DFT results

According to r2SCAN, an yttrium dopant on a boron site in cubic BAs (F-43m, cubic) (neutral, Y relaxed off the site, like an interstitial beside a vacancy) has a distance from Y to As (the 3 nearest As among the neighbors of Y and of its starting site) of 2.50 Å, a stretching force constant between Y and As (the 3 nearest As among the neighbors of Y and of its starting site) of 14.1 eV/Å², a distance from Y to B (the 3 nearest B among the neighbors of Y and of its starting site) of 2.71 Å, a stretching force constant between Y and B (the 3 nearest B among the neighbors of Y and of its starting site) of 2.3 eV/Å², a distance from Y to As (the 4th nearest As among the neighbors of Y and of its starting site) of 2.93 Å and a stretching force constant between Y and As (the 4th nearest As among the neighbors of Y and of its starting site) of 3.4 eV/Å².